DFT results

Compound & Symmetry & System & Theory & out-of-plane strain normal to (001) [%] \\
\hline
Ba3HfTi2O9 & P4mm & -3.6% biaxial strain in the (001) plane & DFT (PBE) & 10.26 \\
Fe2Si5 & P4/mmm & -1.5% biaxial strain in the (001) plane & DFT (PBE) & 0.636 \\
CoAgCaAs2 & I-4m2 & -1% biaxial strain in the (001) plane & DFT (PBE) & 1.806 \\
L10 FePt & P4/mmm & +0.8% biaxial strain in the (001) plane & DFT (PBE) & -0.793 \\
Pd3Ni5 & I4/mmm & +1% biaxial strain in the (001) plane & DFT (PBE) & -1.169 \\
Sr2TiRuO6 & P4/mmm & +2.4% biaxial strain in the (001) plane & DFT (PBEsol) & -1.358 \\
Ni2PCl & P-4m2 & +2% biaxial strain in the (001) plane & DFT (PBE) & -1.354 \\
SnTi2Pb3O9 & P4mm & -2.4% biaxial strain in the (001) plane & r2SCAN meta-GGA & 9.001 \\
Al4Cu15 & P4/mmm & +4.5% biaxial strain in the (001) plane & r2SCAN meta-GGA & -7.661 \\
KLaRuO4 & I4mm & +3% biaxial strain in the (001) plane & DFT (PBEsol) & -1.675 \\
ZnPtY2 & P4/mmm & +0.5% biaxial strain in the (001) plane & DFT (PBE) & -0.495 \\
SnPb4Se5 & I4/mmm & +3% biaxial strain in the (001) plane & DFT (PBEsol) & -0.435 \\
MoTiN & I41md & -0.8% biaxial strain in the (001) plane & DFT (PBE) & 1.501 \\
ScInN2 & P-4m2 & +0.5% biaxial strain in the (001) plane & DFT (PBEsol) & -0.745 \\
Al4NiPt2Co & Amm2 & +4.5% biaxial strain in the (001) plane & DFT (PBEsol) & -4.110 \\
NaKH2S2 & Pm & -0.5% biaxial strain in the (001) plane & DFT (PBE) & 0.247 \\
InGaPAs & P-4m2 & +1.5% biaxial strain in the (001) plane & DFT (PBEsol) & -1.518 \\
Zr2TiSiO8 & I-4m2 & +2% biaxial strain in the (001) plane & DFT (PBE) & -1.236 \\
t-zirconia & - & +1.2% biaxial strain in the (001) plane & DFT (PBEsol) & -0.472 \\
Zr2LaNaO6 & I-42m & +1.5% biaxial strain in the (001) plane & DFT (PBE) & -0.860 \\
NbTiC2 & P4/mmm & +1.5% biaxial strain in the (001) plane & DFT (PBEsol) & -0.602 \\
Ru2TaTi & P4/mmm & +0.5% biaxial strain in the (001) plane & r2SCAN meta-GGA & -0.762 \\
MoGeSi & I4mm & -0.75% biaxial strain in the (001) plane & DFT (PBEsol) & 0.339 \\
K2NiF4-type ZrSr2O4 & - & -1.5% biaxial strain in the (001) plane & r2SCAN meta-GGA & 0.948 \\